Relaxed structures from a DFT study of a Si vacancy near the interface of SiO2 on Si0.75Ge0.25(001) strained to Si

They can include metastable forms and reference structures, such as a clean host or a free molecule. Learned potentials proposed many of the starting structures, and made any amorphous part.

A periodic cell (Ge20H6O69Si112, charge -1, net moment 1 μB), relaxed in HSE06:
207
Lattice="10.8886 0 0 0 10.8886 0 0.5327 0.1803 30.2467" pbc="T T T"
O 2.837 8.256 0.157
O 8.333 2.78 0.264
Si 4.427 4.16 0.649
Si 1.682 7.161 0.605
Si 3.958 9.375 0.637
Si 1.302 1.331 0.701
Si 7.271 1.621 0.769
Si 7.48 7.442 0.787
Si 9.18 9.156 0.769
Si 9.444 3.84 0.871
Si 2.839 5.478 1.845
Si 2.843 0.099 1.967
Si 8.338 5.591 1.993
Si 0.127 8.259 1.981
Si 5.602 8.271 1.951
Si 8.32 0.027 2.093
Si 5.705 2.823 2.061
Si 0.066 2.66 2.173
Si 4.226 1.471 3.32
Si 1.516 4.14 3.306
Si 4.221 6.846 3.258
Si 1.492 9.621 3.344
Si 7.012 4.22 3.4
Si 9.72 6.878 3.386
Si 6.873 9.631 3.401
Si 9.629 1.35 3.52
Si 2.897 2.842 4.694
Ge 5.555 5.527 4.738
Si 2.893 8.248 4.651
Si 8.322 8.28 4.699
Ge 5.527 0.104 4.782
Si 8.334 2.838 4.774
Ge 0.167 5.487 4.759
Ge 0.148 10.9 4.831
Ge 1.538 1.485 6.13
Si 4.208 4.162 6.139
Ge 1.558 6.919 6.132
Ge 6.96 6.942 6.124
Si 4.169 9.587 6.13
Ge 6.944 1.503 6.164
Si 9.677 4.147 6.172
Si 9.63 9.571 6.182
Si 2.864 0.084 7.512
Si 8.311 0.097 7.526
Si 0.15 2.814 7.535
Si 5.564 2.855 7.536
Si 2.906 5.532 7.529
Si 8.326 5.547 7.492
Si 0.141 8.262 7.521
Si 5.557 8.29 7.513
Si 4.202 1.475 8.854
Si 9.65 1.478 8.888
Si 1.549 4.15 8.861
Si 6.95 4.223 8.856
Si 4.222 6.932 8.901
Si 9.672 6.907 8.855
Si 1.503 9.63 8.88
Si 6.933 9.635 8.865
Ge 5.544 0.115 10.246
Si 8.333 2.919 10.21
Ge 0.18 5.528 10.202
Si 8.302 8.274 10.192
Ge 10.988 0.072 10.279
Si 2.904 2.829 10.261
Ge 5.595 5.563 10.296
Si 2.874 8.307 10.263
Ge 6.909 1.603 11.577
Si 9.663 4.266 11.616
Si 9.624 9.54 11.634
Ge 1.536 1.464 11.664
Si 4.205 4.199 11.684
Ge 7.044 6.921 11.71
Ge 1.487 6.951 11.668
Si 4.217 9.636 11.681
Si 8.263 0.149 12.824
Si 11.059 2.95 12.937
Si 5.626 8.317 13.039
Si 5.599 2.944 13.086
Si 2.913 5.601 13.072
Si 8.634 5.775 13.104
Si 10.71 7.973 13.052
Si 2.803 10.892 13.086
Si 9.676 1.496 14.089
Si 4.114 1.546 14.339
Si 7.144 4.317 14.348
Si 1.362 9.35 14.283
Si 6.938 9.799 14.305
Si 1.405 4.353 14.396
Si 4.303 6.985 14.449
Si 10.685 10.697 15.318
Si 8.35 2.699 15.58
Ge 5.438 0.161 15.741
Si 2.892 3.002 15.748
Ge 5.867 5.729 15.817
Si 2.748 8.136 15.826
Si 8.707 9.59 15.858
Ge 10.919 5.573 16.063
O 0.335 0.356 16.769
Si 9.304 7.514 16.752
Si 7.253 1.093 16.938
Si 10.025 3.542 16.947
O 2.157 2.2 16.999
Si 4.302 4.441 16.968
Si 4.107 9.558 17.068
O 8.181 10.62 17.102
Si 1.909 6.406 17.317
Si 0.634 1.808 17.404
O 3.179 5.434 17.648
Ge 7.166 6.893 17.665
H 3.292 10.416 17.979
O 5.165 3.705 18.144
O 10.103 8.081 18.111
H 9.51 3.736 18.31
O 6.949 1.776 18.401
Si 5.542 8.463 18.587
O 1.343 6.765 18.815
O 0.481 1.564 18.988
Si 6.354 3.128 19.068
Si 10.742 7.172 19.29
O 7.566 4.16 19.374
O 9.734 5.901 19.474
O 6.021 9.752 19.506
Si 8.1 5.686 19.561
O 4.789 7.467 19.682
Si 10.882 1.213 20.457
O 5.692 2.838 20.496
O 9.267 1.087 20.691
O 10.925 8.007 20.656
O 0.607 10.648 20.866
Si 5.625 10.274 20.989
O 4.546 0.581 21.077
O 7.845 6.143 21.108
O 3.146 2.774 21.285
Si 4.572 7.528 21.286
O 0.515 2.422 21.368
Si 4.615 2.152 21.459
O 3.046 7.108 21.63
Si 10.842 9.338 21.551
O 6.973 10.85 21.655
Si 8.546 0.184 21.835
O 1.563 4.818 21.775
O 4.952 9.027 21.781
O 9.272 9.628 21.837
Si 1.756 3.205 22.005
O 5.518 6.516 22.105
Si 6.992 5.985 22.461
Si 2.34 5.994 22.563
O 6.933 4.43 22.909
O 5.165 2.41 22.966
O 0.713 9.111 22.956
O 8.772 0.9 23.264
O 3.503 5.226 23.382
O 1.715 2.757 23.549
O 1.378 6.69 23.652
O 7.586 6.868 23.688
Si 6.141 3.363 23.831
Si 0.617 8.024 24.139
H 2.111 3.3 24.233
O 9.972 7.651 24.404
Si 8.139 1.162 24.715
O 7.165 2.444 24.665
O 5.282 4.199 24.92
Si 3.952 5.097 24.91
Si 8.555 7.158 24.948
O 7.293 10.738 25.172
O 4.191 6.555 25.538
O 1.255 8.608 25.489
O 2.726 4.305 25.617
O 9.37 1.49 25.71
O 8.744 5.769 25.766
O 7.981 8.312 25.945
O 5.476 8.852 25.99
H 2.79 10.556 25.985
Si 6.939 9.534 26.192
O 0.774 2.75 26.461
Si 4.575 7.668 26.645
Si 2.107 9.413 26.601
Si 10.168 2.256 26.879
Si 2.054 3.616 26.912
O 3.223 8.369 27.193
O 9.345 3.605 27.262
Si 8.991 5.189 27.252
O 3.166 2.662 27.58
O 5.34 4.197 27.673
O 6.964 10.206 27.674
O 5.407 6.872 27.795
O 1.111 9.966 27.754
O 1.678 4.81 27.916
O 10.222 6.036 27.91
O 5.413 1.492 27.979
O 10.346 1.174 28.073
O 7.634 5.42 28.09
Si 4.614 2.866 28.263
Si 6.051 5.494 28.358
Si 6.192 0.276 28.73
Si 0.6 5.589 28.823
Si 11.057 10.784 28.784
O 9.966 9.773 29.43
O 1.382 6.813 29.524
O 5.131 10.253 29.543
H 7.741 7.386 29.597
O 7.25 0.991 29.708
O 4.45 3.173 29.843
O 10.914 4.547 29.895
H 2.379 2.476 29.99
O 5.793 5.415 29.957
O 1.017 0.407 30.052

A periodic cell (Ge20H6O69Si112, charge -2), relaxed in HSE06:
207
Lattice="10.8886 0 0 0 10.8886 0 0.5327 0.1803 30.2467" pbc="T T T"
O 2.84 8.211 0.179
O 8.34 2.737 0.289
Si 1.683 7.114 0.627
Si 1.312 1.298 0.735
Si 4.439 4.14 0.665
Si 3.958 9.332 0.67
Si 7.269 1.585 0.796
Si 7.494 7.406 0.816
Si 9.184 9.134 0.79
Si 9.456 3.802 0.884
Si 2.848 5.438 1.876
Si 2.842 0.05 2.007
Si 8.356 5.553 2.027
Si 0.129 8.219 2.001
Si 5.61 8.229 1.982
Si 5.707 2.791 2.087
Si 8.316 10.876 2.128
Si 0.071 2.621 2.203
Si 1.535 4.088 3.344
Si 4.233 6.8 3.294
Si 4.236 1.427 3.359
Si 7.026 4.175 3.434
Si 9.737 6.841 3.43
Si 1.494 9.567 3.382
Si 6.88 9.58 3.445
Si 9.635 1.305 3.553
Si 2.91 2.79 4.749
Si 2.899 8.193 4.688
Ge 5.541 0.059 4.83
Si 8.343 2.789 4.814
Ge 0.188 5.435 4.8
Ge 5.565 5.477 4.78
Si 8.327 8.23 4.755
Ge 0.148 10.844 4.872
Ge 1.544 1.422 6.178
Ge 6.962 1.457 6.221
Si 4.23 4.11 6.2
Si 9.696 4.09 6.214
Ge 1.585 6.856 6.184
Ge 6.977 6.872 6.183
Si 4.179 9.526 6.167
Si 9.628 9.529 6.246
Si 8.325 0.072 7.614
Si 0.161 2.756 7.59
Si 5.595 2.81 7.608
Si 2.938 5.478 7.605
Si 8.337 5.459 7.557
Si 5.57 8.233 7.557
Si 11.018 8.174 7.556
Si 2.873 10.901 7.555
Si 4.217 1.413 8.889
Si 1.56 4.087 8.917
Si 9.672 6.82 8.919
Si 1.492 9.538 8.891
Si 6.934 9.582 8.914
Si 9.661 1.47 9.001
Si 7.003 4.136 8.976
Si 4.29 6.859 8.983
Si 8.275 8.187 10.229
Ge 5.554 0.075 10.303
Si 2.933 2.764 10.3
Ge 11.027 5.396 10.28
Si 2.866 8.222 10.269
Ge 11.004 10.878 10.299
Si 8.386 2.903 10.437
Ge 5.711 5.525 10.422
Si 9.604 9.471 11.628
Ge 1.549 1.377 11.663
Ge 6.944 1.478 11.729
Si 4.287 4.103 11.714
Ge 1.516 6.818 11.658
Si 4.156 9.592 11.663
Si 9.685 4.315 11.927
Ge 7.201 6.86 11.918
Si 5.548 8.25 12.939
Si 11.043 2.734 12.997
Si 2.902 5.423 13.05
Si 10.714 7.884 12.961
Si 8.222 10.808 12.987
Si 2.796 10.847 13.112
Si 5.659 2.895 13.2
Si 8.971 6.081 13.743
Si 9.609 1.311 14.213
Si 1.266 9.298 14.211
Si 4.253 6.901 14.321
Si 1.538 4.027 14.381
Si 6.832 9.503 14.412
Si 4.2 1.419 14.471
Si 7.191 4.342 14.507
Ge 10.833 5.371 15.531
Si 8.191 7.942 15.536
Si 10.804 10.664 15.501
Si 2.716 8.113 15.62
Si 8.352 2.635 15.681
Ge 5.717 5.735 15.82
Si 3.006 2.901 15.859
Ge 5.5 10.885 15.853
O 0.981 0.644 16.392
Si 10.12 3.549 16.895
Si 1.653 6.463 16.915
Si 9.265 9.561 16.857
Si 4.128 4.549 16.986
Si 3.867 9.565 17.037
Si 7.247 1.092 17.054
O 2.321 2.458 17.337
Si 0.793 1.903 17.383
Ge 6.865 7.21 17.444
O 2.861 5.489 17.482
O 8.252 10.738 17.467
H 2.963 10.482 17.778
O 9.876 8.847 18.219
O 4.941 3.931 18.275
H 9.722 3.945 18.266
O 0.988 7.09 18.276
O 6.769 1.957 18.377
Si 5.265 8.545 18.569
O 11.207 1.281 18.806
Si 6.257 3.359 19.004
Si 10.541 7.6 19.001
O 7.473 4.438 19.077
O 9.511 6.35 19.144
Si 7.92 5.999 19.291
O 5.841 9.841 19.44
O 4.686 7.533 19.756
Si 10.88 1.238 20.36
O 5.783 3.074 20.521
O 10.989 8.137 20.474
O 9.286 1.159 20.715
O 7.688 6.289 20.908
Si 5.58 10.39 20.931
O 0.645 10.756 20.942
O 4.592 0.771 21.025
O 0.6 2.571 21.018
O 3.21 2.958 21.239
Si 4.677 2.336 21.414
Si 4.529 7.664 21.355
Si 10.873 9.382 21.482
O 6.988 10.868 21.554
O 1.552 4.936 21.709
O 3.017 7.236 21.747
Si 8.551 0.198 21.798
Si 1.752 3.316 21.842
O 4.882 9.192 21.783
O 9.296 9.652 21.771
O 5.51 6.695 22.198
Si 7.004 6.112 22.355
Si 2.317 6.053 22.586
O 6.964 4.559 22.839
O 5.194 2.537 22.943
O 0.724 9.066 22.879
O 8.731 0.853 23.264
O 1.564 2.792 23.359
O 3.472 5.236 23.371
O 7.731 6.943 23.559
O 1.346 6.681 23.712
Si 6.195 3.488 23.779
H 2.025 3.231 24.077
Si 0.647 8.073 24.133
O 10.016 7.764 24.51
O 7.218 2.543 24.594
Si 8.1 1.194 24.696
O 5.342 4.313 24.886
Si 3.945 5.106 24.894
Si 8.571 7.223 24.909
O 7.186 10.823 25.189
O 1.361 8.736 25.408
O 2.768 4.229 25.589
O 4.11 6.564 25.553
O 9.336 1.48 25.703
O 8.73 5.835 25.746
O 7.92 8.367 25.87
O 5.422 8.859 25.996
H 2.863 10.629 26.121
Si 6.877 9.571 26.173
O 0.771 2.713 26.42
Si 2.13 9.463 26.625
Si 4.534 7.665 26.658
Si 10.155 2.254 26.854
Si 2.047 3.588 26.883
O 9.354 3.629 27.2
Si 8.979 5.212 27.219
O 3.195 8.374 27.232
O 3.134 2.645 27.61
O 5.313 4.171 27.669
O 1.065 9.965 27.738
O 6.932 10.195 27.676
O 5.38 6.85 27.785
O 1.634 4.797 27.855
O 10.199 6.037 27.924
O 5.385 1.466 28.003
O 7.61 5.403 28.049
O 10.326 1.187 28.066
Si 4.591 2.845 28.28
Si 6.031 5.471 28.346
Si 6.174 0.255 28.754
Si 0.584 5.556 28.817
Si 11.038 10.796 28.786
O 1.391 6.754 29.539
O 9.959 9.786 29.454
H 7.755 7.335 29.628
O 5.127 10.222 29.573
O 7.241 0.968 29.723
O 4.452 3.157 29.858
O 10.903 4.496 29.877
O 5.794 5.387 29.948
O 1.03 0.419 30.028
H 2.418 2.46 30.061

A periodic cell (Ge20H6O69Si112, charge -2, net moment 2 μB), relaxed in HSE06:
207
Lattice="10.8886 0 0 0 10.8886 0 0.5327 0.1803 30.2467" pbc="T T T"
O 2.829 8.192 0.172
O 8.331 2.713 0.275
Si 1.672 7.097 0.621
Si 1.296 1.28 0.729
Si 4.42 4.129 0.655
Si 3.946 9.315 0.657
Si 7.255 1.569 0.787
Si 7.474 7.386 0.795
Si 9.164 9.115 0.773
Si 9.447 3.781 0.866
Si 2.832 5.421 1.871
Si 2.828 0.03 1.993
Si 8.336 5.528 1.998
Si 0.11 8.2 1.986
Si 5.595 8.206 1.967
Si 5.689 2.773 2.071
Si 8.299 10.855 2.115
Si 0.058 2.605 2.193
Si 4.22 1.404 3.341
Si 1.517 4.069 3.335
Si 4.219 6.78 3.284
Si 7.011 4.153 3.416
Si 9.714 6.81 3.402
Si 1.479 9.546 3.366
Si 6.865 9.554 3.43
Si 9.622 1.282 3.539
Si 2.888 2.761 4.73
Si 2.881 8.171 4.674
Si 8.309 8.192 4.732
Ge 5.518 0.029 4.809
Si 8.323 2.762 4.796
Ge 0.159 5.411 4.782
Ge 5.549 5.451 4.764
Ge 0.133 10.819 4.858
Ge 1.53 1.393 6.167
Ge 6.942 1.421 6.195
Si 4.207 4.079 6.174
Si 9.675 4.059 6.2
Ge 1.554 6.834 6.158
Ge 6.957 6.845 6.17
Si 4.159 9.502 6.157
Si 9.617 9.483 6.215
Si 8.318 5.431 7.541
Si 5.544 8.201 7.546
Si 0.138 2.719 7.575
Si 5.561 2.765 7.575
Si 2.898 5.446 7.564
Si 11.012 8.156 7.55
Si 2.854 10.872 7.553
Si 8.304 10.903 7.568
Si 4.197 1.382 8.889
Si 1.543 4.055 8.896
Si 6.964 4.09 8.926
Si 4.221 6.834 8.944
Si 9.662 6.794 8.898
Si 1.485 9.516 8.908
Si 6.912 9.554 8.898
Si 9.648 1.38 8.951
Si 8.286 8.184 10.206
Si 2.901 2.732 10.296
Si 8.326 2.777 10.33
Ge 11.039 5.39 10.257
Ge 5.61 5.459 10.332
Si 2.843 8.191 10.299
Ge 10.992 10.845 10.326
Ge 5.53 10.921 10.302
Ge 1.54 1.36 11.701
Ge 6.914 1.43 11.729
Si 4.242 4.073 11.713
Si 9.663 4.138 11.737
Ge 1.468 6.814 11.703
Ge 7.053 6.836 11.739
Si 9.615 9.414 11.666
Si 4.155 9.564 11.701
Si 11.042 2.744 13.039
Si 5.575 8.237 12.992
Si 8.244 10.796 12.982
Si 2.894 5.431 13.063
Si 10.63 7.789 13.065
Si 5.619 2.857 13.189
Si 8.699 5.774 13.185
Si 2.788 10.825 13.164
Si 9.618 1.292 14.231
Si 1.243 9.258 14.236
Si 1.485 4.124 14.43
Si 7.167 4.302 14.426
Si 4.256 6.894 14.355
Si 6.931 9.475 14.442
Si 4.186 1.43 14.498
Si 10.858 10.692 15.546
Si 8.401 2.688 15.664
Ge 10.905 5.544 15.729
Si 2.73 8.123 15.659
Ge 5.792 5.749 15.806
Si 8.351 8.084 15.753
Si 3.011 2.979 15.903
Ge 5.576 10.908 15.867
O 1.062 0.771 16.304
Si 10.142 3.617 16.929
Si 4.209 4.605 17.032
Si 3.919 9.593 17.024
Si 9.352 9.714 17.035
Si 7.307 1.176 17.092
Si 1.765 6.496 17.072
Si 0.819 1.954 17.382
O 2.336 2.545 17.386
Ge 6.919 7.218 17.475
O 3.037 5.599 17.625
O 8.363 10.917 17.613
H 3.025 10.522 17.767
H 9.684 3.902 18.309
O 5.019 3.981 18.311
O 6.81 2.023 18.409
O 1.095 7.185 18.407
O 9.981 8.971 18.378
Si 5.294 8.562 18.572
O 0.351 1.233 18.766
Si 6.322 3.415 19.055
O 7.544 4.483 19.142
Si 10.622 7.673 19.103
O 9.573 6.428 19.186
Si 7.988 6.048 19.337
O 5.871 9.865 19.433
O 4.71 7.563 19.764
Si 10.922 1.256 20.329
O 5.835 3.114 20.564
O 11.039 8.154 20.606
O 9.333 1.198 20.709
O 0.653 2.615 20.922
Si 5.616 10.422 20.922
O 4.628 0.804 21.019
O 7.739 6.335 20.951
O 0.69 10.797 20.968
O 3.249 2.995 21.231
Si 4.71 2.365 21.425
Si 4.558 7.699 21.361
O 7.027 10.906 21.529
Si 10.916 9.443 21.555
O 1.585 4.981 21.652
Si 8.582 0.257 21.797
Si 1.776 3.36 21.787
O 3.042 7.291 21.755
O 4.928 9.225 21.786
O 9.337 9.717 21.821
O 5.526 6.714 22.199
Si 7.02 6.138 22.378
Si 2.324 6.094 22.557
O 6.977 4.585 22.865
O 5.204 2.556 22.962
O 0.751 9.164 22.97
O 8.717 0.939 23.255
O 1.539 2.839 23.299
O 3.463 5.269 23.362
O 7.725 6.972 23.589
O 1.328 6.709 23.667
Si 6.196 3.516 23.8
H 1.996 3.263 24.028
Si 0.656 8.089 24.158
O 10.022 7.777 24.518
O 7.202 2.57 24.639
Si 8.086 1.219 24.699
O 5.33 4.35 24.889
Si 3.924 5.128 24.886
Si 8.581 7.239 24.928
O 7.184 10.827 25.167
O 1.376 8.672 25.466
O 2.749 4.231 25.564
O 4.071 6.578 25.567
O 9.323 1.474 25.712
O 8.733 5.845 25.756
O 7.939 8.385 25.891
O 5.431 8.849 25.975
H 2.841 10.624 26.113
Si 6.877 9.579 26.16
O 0.763 2.703 26.4
Si 4.54 7.671 26.66
Si 2.138 9.455 26.65
Si 10.151 2.249 26.853
Si 2.035 3.585 26.857
O 9.358 3.627 27.201
Si 8.975 5.208 27.223
O 3.229 8.402 27.27
O 3.124 2.644 27.585
O 5.304 4.165 27.663
O 6.918 10.205 27.66
O 1.619 4.79 27.833
O 5.392 6.845 27.774
O 1.07 9.961 27.758
O 10.187 6.036 27.936
O 5.363 1.461 28.002
O 10.329 1.184 28.067
O 7.604 5.383 28.052
Si 4.572 2.843 28.269
Si 6.025 5.462 28.341
Si 6.155 0.249 28.745
Si 0.578 5.541 28.81
Si 11.022 10.785 28.79
O 9.933 9.771 29.436
O 1.389 6.734 29.532
H 7.731 7.327 29.606
O 5.115 10.207 29.562
O 7.224 0.957 29.715
O 4.42 3.156 29.847
O 10.905 4.471 29.866
O 5.778 5.378 29.942
H 2.394 2.423 30.03
O 0.989 0.392 30.055

A periodic cell (Ge20H6O69Si112, charge +1, net moment 1 μB), relaxed in HSE06:
207
Lattice="10.8886 0 0 0 10.8886 0 0.5327 0.1803 30.2467" pbc="T T T"
O 2.813 8.182 0.172
O 8.32 2.702 0.269
Si 4.404 4.119 0.632
Si 1.654 7.087 0.596
Si 3.934 9.306 0.631
Si 1.278 1.264 0.706
Si 9.146 9.1 0.75
Si 7.243 1.557 0.764
Si 9.438 3.77 0.839
Si 7.458 7.37 0.773
Si 2.816 5.412 1.85
Si 5.58 8.193 1.941
Si 2.816 0.021 1.97
Si 5.676 2.764 2.05
Si 8.319 5.513 1.975
Si 0.092 8.189 1.968
Si 8.287 10.842 2.094
Si 0.048 2.597 2.171
Si 4.207 1.394 3.312
Si 1.502 4.06 3.308
Si 4.202 6.772 3.256
Si 1.467 9.537 3.341
Si 6.996 4.14 3.396
Si 9.697 6.795 3.376
Si 6.848 9.54 3.4
Si 9.611 1.271 3.51
Si 2.871 8.165 4.649
Si 2.873 2.75 4.699
Ge 5.529 5.441 4.736
Si 8.289 8.176 4.7
Si 8.312 2.747 4.772
Ge 0.141 5.394 4.752
Ge 0.118 10.809 4.83
Ge 5.5 10.901 4.775
Ge 1.521 1.379 6.137
Si 4.186 4.067 6.141
Ge 1.535 6.824 6.117
Ge 6.934 6.835 6.14
Si 4.147 9.497 6.133
Ge 6.924 1.398 6.159
Si 9.665 4.044 6.173
Si 9.604 9.464 6.174
Si 5.537 2.744 7.528
Si 2.871 5.438 7.527
Si 8.3 5.418 7.5
Si 11.002 8.146 7.51
Si 5.531 8.194 7.526
Si 2.839 10.863 7.532
Si 8.283 10.868 7.526
Si 11.019 2.705 7.553
Si 9.64 6.789 8.846
Si 9.652 1.327 8.892
Si 4.181 1.377 8.862
Si 1.535 4.041 8.876
Si 6.941 4.071 8.862
Si 4.187 6.835 8.903
Si 1.47 9.496 8.877
Si 6.898 9.538 8.887
Si 8.267 2.699 10.241
Ge 11.02 5.427 10.231
Si 8.299 8.161 10.195
Si 2.903 2.74 10.284
Ge 5.565 5.415 10.265
Si 2.818 8.181 10.285
Ge 10.977 10.814 10.305
Ge 5.521 10.923 10.275
Si 9.767 3.922 11.522
Ge 1.522 1.357 11.638
Ge 6.954 6.836 11.64
Si 4.145 9.564 11.649
Ge 6.899 1.425 11.72
Si 4.248 4.075 11.711
Ge 1.479 6.776 11.708
Si 9.575 9.423 11.668
Si 10.758 7.925 13.047
Si 5.545 8.228 12.998
Si 8.217 10.807 12.987
Si 11.024 2.716 13.072
Si 2.909 5.421 13.073
Si 2.841 10.889 13.135
Si 5.712 2.945 13.171
Si 9.591 1.288 14.249
Si 1.327 9.347 14.274
Si 1.545 4.053 14.413
Si 4.25 6.891 14.372
Si 6.863 9.516 14.424
Si 4.26 1.483 14.5
Si 7.314 4.466 14.503
Si 9.315 6.48 14.503
Si 10.875 10.727 15.556
Si 8.427 2.713 15.691
Si 2.775 8.169 15.677
Ge 11.025 5.367 15.807
Ge 5.793 5.787 15.84
Si 8.2 8.149 15.791
Si 3.036 2.95 15.911
Ge 5.562 10.928 15.872
O 1.069 0.816 16.294
Si 10.14 3.55 17.036
Si 4.211 4.585 17.034
Si 9.39 9.72 17.036
Si 7.285 1.184 17.095
Si 1.788 6.574 17.078
Si 3.921 9.641 17.064
O 2.375 2.536 17.401
Si 0.864 1.932 17.452
O 8.351 10.9 17.538
O 3.012 5.593 17.552
Ge 6.875 7.219 17.552
H 2.99 10.572 17.749
O 5.017 3.983 18.305
O 6.811 2.031 18.398
H 9.683 3.925 18.386
O 1.078 7.194 18.396
O 9.975 8.951 18.353
Si 5.271 8.603 18.622
O 0.379 1.166 18.784
Si 6.315 3.414 19.078
O 7.536 4.488 19.109
Si 10.614 7.674 19.134
O 9.567 6.426 19.154
Si 7.995 6.033 19.384
O 5.872 9.893 19.443
O 4.672 7.584 19.758
Si 10.947 1.233 20.368
O 5.835 3.111 20.568
O 11.032 8.163 20.61
O 9.354 1.179 20.709
O 0.681 2.616 20.882
O 4.633 0.809 21.027
O 7.76 6.314 20.971
Si 5.623 10.432 20.957
O 0.716 10.781 21.002
O 3.259 3.004 21.22
Si 4.541 7.695 21.377
Si 4.709 2.367 21.452
O 7.045 10.904 21.524
O 1.588 4.98 21.646
Si 10.928 9.436 21.603
Si 8.596 0.257 21.822
Si 1.785 3.362 21.789
O 3.029 7.285 21.757
O 4.934 9.217 21.785
O 9.348 9.715 21.839
O 5.527 6.69 22.152
Si 7.013 6.123 22.405
Si 2.326 6.08 22.575
O 6.974 4.569 22.866
O 5.21 2.552 22.976
O 0.766 9.129 22.997
O 8.722 0.957 23.261
O 1.533 2.814 23.281
O 3.477 5.258 23.356
O 7.694 6.975 23.599
O 1.333 6.683 23.686
Si 6.2 3.51 23.826
H 1.966 3.224 24.034
Si 0.649 8.053 24.19
O 10.007 7.736 24.495
Si 8.084 1.21 24.715
O 7.204 2.564 24.658
O 5.332 4.353 24.9
Si 3.917 5.117 24.893
Si 8.566 7.225 24.94
O 7.179 10.812 25.149
O 2.741 4.207 25.547
O 1.342 8.632 25.508
O 4.05 6.568 25.57
O 9.318 1.447 25.729
O 8.7 5.825 25.757
O 7.944 8.38 25.897
O 5.43 8.832 25.956
Si 6.871 9.567 26.148
H 2.812 10.609 26.085
O 0.75 2.693 26.392
Si 4.535 7.666 26.655
Si 2.131 9.443 26.658
Si 2.022 3.573 26.845
Si 10.144 2.237 26.859
O 9.345 3.611 27.207
Si 8.955 5.189 27.222
O 3.235 8.405 27.276
O 3.104 2.634 27.586
O 6.906 10.198 27.648
O 5.282 4.16 27.665
O 1.611 4.786 27.817
O 5.39 6.842 27.769
O 1.081 9.957 27.781
O 10.167 6.025 27.931
O 5.352 1.458 27.996
O 10.331 1.183 28.084
O 7.593 5.362 28.068
Si 4.554 2.834 28.259
Si 6.012 5.455 28.333
Si 6.141 0.241 28.724
Si 0.566 5.533 28.786
Si 11.009 10.772 28.789
O 9.912 9.751 29.423
O 1.371 6.727 29.521
H 7.715 7.306 29.587
O 5.102 10.2 29.551
O 7.208 0.937 29.712
O 4.401 3.139 29.846
O 10.905 4.468 29.862
O 5.758 5.376 29.941
H 2.37 2.392 29.991
O 0.943 0.357 30.094
